Relaxed structures from a DFT study of interstitial Cu at the Te core of the Frank partial of interstitial type in CdTe (F-43m)

They can include metastable forms and reference structures, such as a clean host or a free molecule. Learned potentials proposed many of the starting structures, and made any amorphous part.

The defect in the dipole's cell (Cd312CuTe312, charge -1), relaxed in r2SCAN:
625
Lattice="24.1519 -24.6526 0.0031 23.9229 24.6526 -0.1369 0 0 18.5481" pbc="T T T"
Cd 33.381 -11.31 -0.058
Cd 41.638 2.263 -0.099
Te 25.301 3.314 -0.052
Te 33.535 3.314 -0.069
Cd 28.022 4.231 -0.056
Cd 35.85 5.036 -0.062
Te 19.85 7.141 -0.054
Te 28.044 7.088 -0.091
Cd 22.571 8.011 -0.072
Te 22.669 10.865 -0.094
Cd 17.389 12.176 -0.07
Cd 25.513 -22.233 -0.001
Cd 27.944 -18.435 -0.021
Te 27.922 -15.614 -0.027
Cd 30.614 -14.762 -0.012
Te 30.619 -11.939 -0.032
Te 22.634 -11.828 -0.031
Cd 25.302 -10.848 -0.031
Te 33.344 -8.461 -0.043
Cd 12.048 -8.14 -0.006
Te 25.335 -8.007 -0.034
Cd 36.128 -7.944 -0.021
Cd 19.932 -7.164 -0.035
Cd 28.038 -7.104 -0.032
Te 12.193 -5.315 0.006
Cd 6.789 -5.08 0.001
Te 36.074 -5.062 0.016
Te 19.955 -4.304 -0.034
Te 28.093 -4.253 -0.029
Cd 30.833 -3.421 -0.024
Cd 22.628 -3.303 -0.034
Te 30.85 -0.535 0.005
Te 22.611 -0.446 -0.033
Cd 17.054 0.334 -0.038
Cd 33.579 0.351 -0.019
Cd 25.329 0.462 -0.025
Te 4.003 1.44 0.022
Te 16.995 3.332 0.029
Cd 19.719 4.257 -0.03
Te 9.037 5.255 -0.039
Te 11.841 8.512 0.028
Cd 14.675 8.758 -0.005
Te 14.612 11.636 -0.035
Cd 11.807 5.744 0.383
Cd 37.724 1.978 1.082
Cd 40.488 -1.38 2.011
Cd 13.682 -1.044 2.034
Te 43.109 -2.343 2.114
Cd 45.503 2.384 2.128
Cd 39.957 5.747 2.15
Cd 34.559 8.662 2.149
Cd 24.132 23.225 2.131
Te 40.234 -5.798 2.176
Cd 42.986 -5.148 2.163
Te 16.005 -4.7 2.209
Cd 8.078 -1.195 2.233
Te 40.331 1.403 2.212
Te 8.207 1.601 2.181
Cd 5.485 2.405 2.245
Cd 32.125 4.273 2.244
Te 37.391 4.51 2.238
Te 23.969 7.08 2.235
Te 32.099 7.174 2.203
Cd 26.669 8.016 2.226
Te 26.732 10.867 2.204
Te 18.63 11.07 2.247
Te 34.687 11.506 2.164
Cd 21.356 11.858 2.227
Cd 29.396 11.889 2.19
Te 21.404 14.698 2.196
Te 29.459 14.743 2.176
Cd 24.093 15.598 2.185
Cd 16.08 16.038 2.212
Cd 32.046 15.953 2.168
Te 24.104 18.431 2.16
Cd 26.756 19.412 2.157
Te 24.213 -23.259 2.27
Te 21.399 -19.454 2.292
Cd 24.022 -18.427 2.286
Te 16.011 -16.089 2.301
Te 31.922 -15.744 2.284
Te 23.965 -15.6 2.289
Cd 18.609 -14.926 2.29
Cd 26.625 -14.634 2.29
Te 34.673 -12.274 2.285
Te 18.661 -12.093 2.287
Cd 13.298 -11.805 2.293
Te 26.632 -11.803 2.287
Cd 21.264 -10.928 2.287
Cd 29.336 -10.932 2.291
Te 13.453 -8.969 2.288
Te 37.423 -9.029 2.291
Te 21.305 -8.08 2.284
Te 29.356 -8.094 2.287
Cd 15.952 -7.555 2.255
Cd 32.106 -7.354 2.284
Cd 23.974 -7.079 2.286
Te 8.235 -5.868 2.294
Cd 10.799 -4.574 2.348
Te 32.132 -4.484 2.293
Te 24.015 -4.229 2.282
Cd 18.549 -3.389 2.282
Cd 26.722 -3.314 2.29
Te 2.844 -2.406 2.281
Te 34.884 -0.88 2.343
Te 18.492 -0.505 2.296
Te 26.736 -0.459 2.294
Cd 29.463 0.435 2.32
Cd 21.189 0.481 2.277
Te 21.158 3.342 2.282
Te 29.426 3.299 2.266
Te 12.817 4.026 2.317
Cd 23.892 4.227 2.268
Cd 15.59 4.563 2.298
Te 5.064 5.21 2.282
Cd 7.718 6.09 2.319
Te 15.808 7.494 2.303
Cd 18.557 8.203 2.275
Cd 10.521 9.567 2.32
Cd 13.341 12.751 2.29
Cd 34.917 -3.82 2.352
Te 10.892 -1.741 2.43
Cd 37.066 0.02 3.99
Te 39.042 -2.05 4.339
Cd 44.392 -1.42 4.437
Cd 25.509 -22.234 4.541
Cd 38.905 -4.837 4.496
Te 6.802 -2.251 4.535
Te 4.002 1.444 4.479
Te 44.287 1.387 4.455
Te 41.389 5.063 4.476
Cd 11.877 5.622 4.459
Te 28.041 7.084 4.547
Te 35.958 7.898 4.47
Cd 30.716 8.093 4.522
Cd 38.492 9.246 4.483
Te 22.69 10.873 4.538
Te 30.759 10.965 4.507
Cd 25.378 11.8 4.521
Cd 33.296 12.292 4.487
Te 25.426 14.644 4.5
Te 17.374 15.024 4.531
Cd 28.086 15.639 4.487
Cd 20.119 15.715 4.512
Te 20.13 18.534 4.481
Te 28.095 18.478 4.473
Cd 22.812 19.419 4.478
Te 22.869 22.246 4.451
Te 25.306 -19.41 4.6
Cd 20.079 -18.539 4.612
Cd 27.948 -18.439 4.601
Te 20.011 -15.727 4.609
Te 27.932 -15.616 4.599
Cd 30.629 -14.77 4.599
Cd 22.637 -14.66 4.607
Te 14.696 -12.566 4.613
Te 30.625 -11.945 4.605
Te 22.632 -11.826 4.606
Cd 17.25 -11.27 4.591
Cd 33.385 -11.3 4.632
Cd 25.303 -10.85 4.607
Te 9.5 -9.524 4.626
Te 33.346 -8.453 4.609
Te 17.349 -8.423 4.564
Cd 12.057 -8.23 4.61
Te 25.335 -8.008 4.604
Cd 36.131 -7.937 4.616
Cd 19.924 -7.173 4.6
Cd 28.04 -7.107 4.608
Te 12.204 -5.401 4.647
Cd 6.784 -5.075 4.569
Te 19.954 -4.311 4.592
Te 28.093 -4.255 4.609
Cd 14.712 -3.943 4.614
Cd 30.835 -3.425 4.612
Cd 22.627 -3.303 4.595
Cd 4.126 -1.373 4.577
Te 14.597 -1.09 4.622
Te 30.848 -0.538 4.644
Te 22.605 -0.448 4.593
Cd 33.576 0.352 4.623
Cd 17.091 0.46 4.618
Cd 25.323 0.46 4.606
Cd 41.633 2.263 4.559
Te 25.301 3.313 4.59
Te 33.534 3.315 4.568
Te 16.981 3.393 4.596
Cd 28.022 4.227 4.583
Cd 19.716 4.276 4.593
Cd 35.846 5.044 4.577
Te 9.048 5.193 4.607
Te 19.892 7.159 4.577
Cd 22.605 8.017 4.554
Te 11.825 8.47 4.554
Cd 14.649 8.748 4.647
Te 14.609 11.64 4.6
Cd 17.383 12.188 4.558
Te 36.078 -5.056 4.656
Cd 9.209 2.393 4.744
Cd 11.578 -0.936 5.029
Te 11.84 1.775 5.626
Cd 37.713 1.984 5.669
Cd 40.486 -1.379 6.653
Te 40.229 -5.802 6.815
Cd 42.98 -5.148 6.803
Te 43.107 -2.342 6.754
Cd 45.561 2.38 6.754
Cd 39.948 5.749 6.786
Te 32.096 7.17 6.844
Cd 34.557 8.654 6.795
Te 26.714 10.852 6.846
Te 34.684 11.497 6.809
Cd 29.38 11.851 6.828
Te 21.434 14.749 6.833
Te 29.408 14.699 6.816
Cd 24.126 15.626 6.821
Cd 31.99 15.872 6.804
Cd 16.073 16.033 6.85
Te 24.123 18.455 6.797
Cd 26.777 19.433 6.79
Cd 24.145 23.245 6.756
Te 24.282 -23.236 6.884
Te 21.399 -19.459 6.926
Te 29.216 -19.396 6.923
Cd 24.017 -18.426 6.914
Te 16.006 -16.087 6.941
Te 31.924 -15.729 6.918
Te 23.972 -15.6 6.921
Cd 18.602 -14.919 6.921
Cd 26.637 -14.643 6.921
Te 34.682 -12.378 6.922
Te 18.648 -12.085 6.912
Cd 13.298 -11.822 6.938
Te 26.633 -11.809 6.922
Cd 21.257 -10.931 6.923
Cd 29.337 -10.939 6.925
Te 13.442 -8.99 6.943
Te 37.414 -9.036 6.928
Te 21.299 -8.082 6.918
Te 29.361 -8.098 6.924
Cd 15.978 -7.659 6.908
Cd 32.109 -7.343 6.931
Cd 23.969 -7.079 6.919
Te 8.078 -5.965 6.929
Te 16.097 -4.813 6.903
Te 32.139 -4.475 6.933
Te 24.009 -4.229 6.916
Cd 18.581 -3.381 6.917
Cd 26.717 -3.315 6.925
Te 2.862 -2.385 6.894
Te 18.508 -0.497 6.929
Te 26.729 -0.46 6.928
Cd 21.2 0.483 6.909
Te 7.642 1.45 6.866
Te 40.302 1.401 6.854
Cd 5.028 2.447 6.89
Te 21.147 3.344 6.912
Te 29.426 3.297 6.905
Cd 23.88 4.226 6.906
Cd 32.126 4.269 6.884
Te 37.388 4.499 6.871
Cd 15.784 4.663 6.917
Te 13.047 5.014 6.901
Cd 7.755 6.115 6.92
Te 23.962 7.078 6.883
Te 15.983 7.644 6.919
Cd 26.662 8.003 6.867
Cd 18.692 8.338 6.898
Cd 10.567 9.415 6.916
Te 18.698 11.183 6.878
Cd 21.425 11.919 6.859
Cd 13.33 12.748 6.918
Cd 10.71 -4.962 6.984
Cd 34.924 -3.806 6.991
Cd 7.893 -1.33 6.963
Te 34.908 -0.864 6.98
Cd 29.456 0.432 6.955
Te 10.539 -2.18 7.251
Te 11.799 1.903 8.422
Cd 37.068 0.029 8.673
Te 14.699 -1.144 8.858
Te 39.043 -2.053 8.98
Cd 9.092 2.433 9.04
Cd 38.905 -4.84 9.139
Cd 44.404 -1.419 9.071
Te 44.305 1.389 9.07
Te 41.39 5.065 9.107
Te 35.96 7.887 9.112
Cd 38.49 9.244 9.129
Cd 33.292 12.289 9.132
Te 25.412 14.635 9.147
Cd 28.07 15.622 9.141
Te 20.134 18.54 9.119
Te 28.057 18.458 9.123
Cd 22.817 19.427 9.113
Te 22.885 22.255 9.079
Te 25.288 -19.4 9.241
Cd 20.079 -18.533 9.243
Cd 27.931 -18.431 9.236
Te 20.007 -15.721 9.24
Te 27.933 -15.609 9.244
Cd 30.635 -14.771 9.24
Cd 22.637 -14.663 9.238
Te 30.628 -11.946 9.243
Te 22.631 -11.829 9.238
Cd 17.257 -11.304 9.244
Cd 33.398 -11.335 9.238
Cd 25.301 -10.852 9.238
Te 17.37 -8.461 9.231
Te 33.349 -8.479 9.241
Te 25.332 -8.01 9.236
Cd 19.928 -7.172 9.239
Cd 28.036 -7.108 9.239
Te 19.961 -4.308 9.238
Te 28.092 -4.257 9.241
Cd 14.719 -3.964 9.23
Cd 30.833 -3.425 9.25
Cd 22.633 -3.302 9.237
Te 22.607 -0.447 9.231
Cd 25.325 0.461 9.244
Cd 41.651 2.267 9.17
Te 25.297 3.313 9.227
Te 33.534 3.312 9.207
Te 16.987 3.405 9.249
Cd 28.019 4.226 9.221
Cd 19.726 4.28 9.234
Cd 35.852 5.03 9.216
Te 9.046 5.229 9.237
Te 28.039 7.083 9.189
Te 19.894 7.162 9.22
Cd 22.607 8.016 9.211
Cd 30.715 8.09 9.164
Cd 14.662 8.763 9.192
Te 22.685 10.871 9.183
Te 30.756 10.962 9.15
Te 14.62 11.655 9.231
Cd 25.373 11.792 9.17
Cd 17.393 12.199 9.198
Te 17.379 15.033 9.172
Cd 20.124 15.721 9.152
Cd 25.429 -22.223 9.254
Te 14.689 -12.569 9.267
Te 9.493 -9.528 9.261
Cd 12.066 -8.272 9.294
Cd 36.128 -7.942 9.254
Te 12.227 -5.445 9.305
Cd 6.747 -5.118 9.274
Te 36.077 -5.061 9.292
Te 6.658 -2.304 9.289
Cd 4.01 -1.38 9.266
Cd 11.873 -0.749 9.299
Te 30.848 -0.538 9.277
Cd 33.576 0.349 9.255
Cd 17.095 0.482 9.259
Te 3.904 1.435 9.254
Cd 11.876 5.717 9.328
Te 11.831 8.539 9.299
Cd 37.735 1.971 10.371
Cd 40.497 -1.379 11.285
Cu 14.629 -1.122 11.285
Cd 42.987 -5.147 11.442
Te 43.119 -2.341 11.389
Te 7.919 1.505 11.443
Cd 45.491 2.387 11.411
Cd 39.961 5.745 11.427
Cd 34.557 8.658 11.431
Cd 32.032 15.933 11.446
Te 24.092 18.431 11.441
Cd 26.745 19.41 11.445
Cd 24.103 23.231 11.426
Te 40.235 -5.802 11.455
Te 16.085 -4.815 11.545
Cd 7.996 -1.301 11.548
Cd 21.2 0.476 11.549
Te 40.351 1.404 11.485
Cd 5.263 2.425 11.518
Te 29.426 3.299 11.542
Te 12.823 4.169 11.477
Cd 23.884 4.225 11.547
Cd 32.125 4.271 11.521
Te 37.395 4.508 11.516
Cd 15.604 4.59 11.53
Cd 7.715 6.115 11.53
Te 23.968 7.077 11.532
Te 32.097 7.172 11.484
Te 15.819 7.516 11.533
Cd 26.668 8.011 11.511
Cd 18.566 8.216 11.521
Te 26.727 10.861 11.488
Te 18.632 11.08 11.514
Te 34.682 11.501 11.453
Cd 21.358 11.861 11.496
Cd 29.391 11.879 11.469
Cd 13.335 12.745 11.545
Te 21.4 14.701 11.473
Te 29.445 14.732 11.455
Cd 24.088 15.599 11.463
Cd 16.076 16.034 11.49
Te 24.201 -23.253 11.562
Te 21.389 -19.451 11.565
Te 29.2 -19.414 11.554
Cd 24.012 -18.422 11.562
Te 16.013 -16.092 11.581
Te 31.919 -15.727 11.569
Te 23.963 -15.596 11.561
Cd 18.611 -14.928 11.566
Cd 26.625 -14.635 11.556
Te 34.677 -12.331 11.586
Te 18.658 -12.095 11.566
Cd 13.296 -11.82 11.598
Te 26.63 -11.804 11.559
Cd 21.263 -10.934 11.559
Cd 29.335 -10.936 11.557
Te 13.447 -8.988 11.629
Te 37.418 -9.037 11.567
Te 21.305 -8.085 11.555
Te 29.355 -8.097 11.558
Cd 15.984 -7.658 11.554
Cd 32.107 -7.361 11.557
Cd 23.973 -7.081 11.556
Te 8.185 -5.891 11.571
Cd 10.76 -4.653 11.569
Te 32.13 -4.49 11.567
Te 24.017 -4.23 11.553
Cd 34.914 -3.826 11.627
Cd 18.569 -3.385 11.556
Cd 26.724 -3.315 11.56
Te 2.812 -2.408 11.595
Te 34.877 -0.886 11.617
Te 18.503 -0.496 11.565
Te 26.737 -0.46 11.561
Cd 29.462 0.435 11.591
Te 21.149 3.34 11.553
Cd 10.542 9.49 11.62
Te 10.764 -1.816 11.663
Cd 37.06 0.013 13.26
Te 39.042 -2.052 13.608
Cd 44.386 -1.421 13.723
Te 14.674 -1.122 13.726
Te 44.297 1.386 13.747
Cd 11.778 5.514 13.698
Te 35.961 7.897 13.749
Te 22.861 22.24 13.749
Cd 38.903 -4.838 13.771
Te 3.96 1.439 13.827
Cd 41.642 2.26 13.84
Te 33.536 3.315 13.843
Te 41.393 5.058 13.753
Te 28.044 7.088 13.83
Cd 22.573 8.009 13.84
Cd 30.718 8.103 13.803
Cd 14.642 8.737 13.843
Cd 38.496 9.24 13.767
Te 22.669 10.863 13.816
Te 30.762 10.976 13.788
Cd 25.361 11.791 13.802
Cd 17.367 12.16 13.83
Cd 33.294 12.316 13.771
Te 25.416 14.635 13.779
Te 17.362 14.997 13.809
Cd 28.078 15.628 13.774
Cd 20.105 15.699 13.791
Te 20.123 18.52 13.76
Te 28.087 18.466 13.755
Cd 22.805 19.411 13.765
Cd 25.474 -22.233 13.853
Te 25.296 -19.408 13.876
Cd 20.081 -18.538 13.893
Cd 27.936 -18.434 13.874
Te 20.011 -15.726 13.887
Te 27.918 -15.612 13.878
Cd 30.608 -14.758 13.868
Cd 22.638 -14.66 13.882
Te 14.704 -12.574 13.911
Te 30.62 -11.936 13.881
Te 22.631 -11.827 13.88
Cd 17.262 -11.289 13.888
Cd 33.385 -11.311 13.902
Cd 25.301 -10.849 13.877
Te 9.504 -9.496 13.905
Te 33.345 -8.463 13.885
Te 17.369 -8.446 13.887
Cd 12.032 -8.134 13.917
Te 25.333 -8.008 13.876
Cd 36.129 -7.945 13.891
Cd 19.934 -7.177 13.876
Cd 28.037 -7.106 13.877
Te 12.141 -5.302 13.944
Cd 6.777 -5.096 13.886
Te 36.076 -5.063 13.931
Te 19.971 -4.315 13.864
Te 28.092 -4.255 13.881
Cd 14.701 -3.958 13.858
Cd 30.832 -3.423 13.882
Cd 22.64 -3.302 13.873
Te 6.762 -2.275 13.882
Cd 4.096 -1.377 13.893
Te 30.845 -0.537 13.916
Te 22.623 -0.447 13.862
Cd 33.573 0.352 13.896
Cd 17.11 0.456 13.911
Cd 25.339 0.462 13.878
Cd 8.99 2.379 13.873
Te 25.303 3.314 13.866
Te 16.953 3.388 13.86
Cd 28.023 4.231 13.859
Cd 19.709 4.263 13.866
Cd 35.848 5.044 13.853
Te 8.968 5.185 13.876
Te 19.85 7.145 13.851
Te 11.831 8.351 13.898
Te 14.589 11.612 13.868
Cd 11.815 -0.968 14.158
Te 11.768 1.877 14.184
Cd 37.713 1.982 14.933
Cd 40.478 -1.382 15.927
Te 43.096 -2.352 16.032
Te 40.222 -5.814 16.089
Cd 42.972 -5.159 16.078
Te 7.708 1.406 16.145
Te 40.297 1.398 16.127
Cd 45.568 2.378 16.051
Te 37.389 4.493 16.146
Cd 39.95 5.74 16.063
Te 32.102 7.177 16.119
Cd 26.656 8.015 16.143
Cd 34.56 8.671 16.069
Te 26.722 10.866 16.121
Te 34.69 11.515 16.085
Cd 21.355 11.856 16.134
Cd 29.388 11.887 16.104
Te 21.405 14.697 16.107
Te 29.451 14.74 16.09
Cd 24.096 15.596 16.098
Cd 16.066 16.02 16.125
Cd 32.03 15.968 16.084
Te 24.119 18.43 16.075
Cd 26.775 19.417 16.079
Cd 24.145 23.24 16.053
Te 24.289 -23.241 16.207
Te 21.404 -19.461 16.205
Te 29.209 -19.397 16.2
Cd 24.022 -18.429 16.2
Te 16.015 -16.097 16.218
Te 31.902 -15.704 16.2
Te 23.967 -15.602 16.2
Cd 18.608 -14.922 16.205
Cd 26.627 -14.639 16.201
Te 34.68 -12.399 16.198
Te 18.66 -12.09 16.208
Cd 13.294 -11.778 16.214
Te 26.626 -11.806 16.198
Cd 21.264 -10.929 16.2
Cd 29.327 -10.932 16.198
Te 37.408 -9.055 16.204
Te 13.433 -8.943 16.222
Te 21.307 -8.08 16.197
Te 29.356 -8.092 16.197
Cd 15.972 -7.618 16.202
Cd 32.103 -7.334 16.195
Cd 23.975 -7.077 16.196
Te 8.181 -5.856 16.215
Te 16.082 -4.771 16.18
Te 32.136 -4.469 16.204
Te 24.013 -4.227 16.196
Cd 18.587 -3.382 16.178
Cd 26.721 -3.313 16.2
Te 2.859 -2.398 16.212
Cd 8.133 -1.402 16.178
Te 18.551 -0.504 16.189
Te 26.734 -0.459 16.205
Cd 29.459 0.435 16.231
Cd 21.232 0.483 16.182
Cd 5.099 2.445 16.191
Te 21.143 3.344 16.187
Te 29.429 3.3 16.178
Cd 23.879 4.229 16.179
Cd 32.128 4.275 16.156
Cd 7.723 6.154 16.189
Te 23.953 7.081 16.159
Te 15.802 7.507 16.192
Cd 18.57 8.213 16.173
Cd 10.541 9.401 16.204
Te 18.624 11.073 16.153
Cd 13.327 12.729 16.194
Cd 10.714 -4.509 16.271
Cd 34.922 -3.808 16.263
Te 34.904 -0.866 16.251
Cd 15.873 4.551 16.259
Te 12.959 4.744 16.412
Te 10.842 -1.729 16.625
Te 12.025 2.147 16.928
Cd 37.066 0.031 17.934
Te 14.557 -0.922 18.039
Cd 9.242 2.503 18.182
Te 39.034 -2.054 18.253
Cd 44.395 -1.424 18.345
Cd 38.901 -4.841 18.409
Cd 14.659 -3.766 18.404
Te 44.292 1.383 18.35
Te 41.393 5.06 18.385
Te 35.965 7.893 18.38
Cd 30.717 8.104 18.434
Cd 38.493 9.25 18.395
Te 30.764 10.978 18.419
Cd 25.361 11.793 18.438
Cd 33.295 12.322 18.399
Te 25.421 14.637 18.417
Te 17.372 15.01 18.443
Cd 28.083 15.634 18.408
Cd 20.117 15.705 18.425
Te 20.129 18.525 18.391
Te 28.101 18.472 18.398
Cd 22.812 19.413 18.386
Te 22.871 22.24 18.36
Te 25.305 -19.41 18.518
Cd 20.083 -18.539 18.522
Te 20.012 -15.728 18.52
Cd 22.638 -14.661 18.518
Te 14.699 -12.563 18.523
Cd 17.257 -11.277 18.524
Te 9.512 -9.492 18.531
Te 17.366 -8.432 18.518
Te 6.785 -2.259 18.528
Cd 4.114 -1.38 18.526
